| Formula | System | Theory | Remark | Result |
|---|---|---|---|---|
| alpha-Al2O3 | In_Al defect, lowest formation energy configuration for each q | HSE | not checked against measurements | lowest eigenvalue of the elastic dipole tensor in charge state 0 (positive for lattice expansion) 13.8 eV; second-largest principal component of the elastic dipole tensor for charge state 0 (positive if the defect expands the lattice) 17.7 eV; P1 in the 0 charge state (elastic dipole principal values ordered P1 ≥ P2 ≥ P3, positive for dilatation of the crystal) 17.7 eV |
| Si | (Sb_Si–Pt_Si) defect complex, lowest formation energy configuration for each q | DD-r2SCAN | - | lowest of the three principal elastic dipole components, charge +1, Fermi level pinned to the VBM (positive = lattice dilation) 0.5 eV; median eigenvalue of Pij for q = +1 and EF = Ev (positive = lattice expansion) 0.5 eV; elastic dipole tensor, max. principal value (q = +1, EF at VBM, > 0 for expansion) 17.6 eV |